Computed values

PBE gives Bi₂EuO₄Cl in P4/mmm (using the EuBi₂O₄Br cell parameters) a magnetization M of 0.75 Bohr magnetons per atom.
PBEsol gives Ni₂PtFe₉ in P4/mmm a magnetization M of 2.11 Bohr magnetons per atom.
BLYP gives RuIr2Co in C2/m (-1.6% biaxial strain in the (001) plane) a magnetization M of 0.26 Bohr magnetons per atom.
revTPSS predicts that PtNi₃ in Pm-3m (using the Ni₃Fe cell parameters) has a magnetization M of 0.53 Bohr magnetons per atom. Measurements on unstrained PtNi3 (Cu3Au type, Pm-3m) find a saturation moment per atom of 0.415 μB (0 K, ordered state).